Computed values

| Crystal | Symmetry | Functional | Theoretical DD-RSH-CAM minimum direct gap minus fundamental gap [eV] |
|---|---|---|---|
| KMgP | P4/nmm | DD-RSH-CAM | 0.04 |
| Pb2HgF6 | P-62m | DD-RSH-CAM with spin-orbit coupling | 0.32 |
| Mg$_{2}$PI | #166 | DD-RSH-CAM with spin-orbit coupling | 0.64 |
| As$_{2}$Se$_{2}$S | #36 | DD-RSH-CAM with spin-orbit coupling | 0.10 |
| ZnO | - | DD-RSH-CAM with spin-orbit coupling | 0.00 |
| Ba3P14 | C2 | DD-RSH-CAM with spin-orbit coupling | 0.19 |
| CsZnAuS$_{2}$ | #67 | DD-RSH-CAM with spin-orbit coupling | 0.02 |
| CuPt-ordered GaAlAs2 | R3m | DD-RSH-CAM with spin-orbit coupling | 0.00 |